YSc2AlC (P4/mmm) / HSE06 (remark: doubtful: the average over energy may be far from the value at the Fermi level itself, and can even change the other way) / density of states within about 0.4 eV of the Fermi energy 0.173 states/eV per atom
Sn₄BiAsP (#11) / PBEsol+D3(BJ) / density of states within about 0.4 eV of the Fermi energy 0.410 states/eV per atom